DFT results

bare W(110) slab, reaction [O]* + MoCl5 → Cl* + [O]MoCl4* at a full inhibitor layer of CF3COOH (bound by CF3COOH → C2OF3* + O* + ½ H2; 3.4 per nm²), 1.48 nm² cell, gas at 10 Pa
functional: transition-state theory on optB88-vdW//r2SCAN+rVV10
remark: not checked against measurements; other bonds change too; the product can fall back, so it assumes a further step that takes 1 s; with estimated vibrations
log10 of the net turnover frequency in s⁻¹ at 250 °C, neglecting competing reactions: 1.5
log10 of the net turnover frequency in s⁻¹ at 400 °C, neglecting competing reactions: -2.0
log10 of the net turnover frequency in s⁻¹ at 550 °C, neglecting competing reactions: -4.1

diffusion of subsurface H toward the Si-terminated PtSi(011) surface, axes b < a < c, 1.3 H atoms/nm², from its most stable site 2.37 to 4.73 Å deep to that up to 2.37 Å deep
functional: RPBE on rescaled rev-vdW-DF2 geometries
remark: not checked against measurements; a lower route may have been missed
overall activation barrier E_a (not ZPE-corrected): 0.29 eV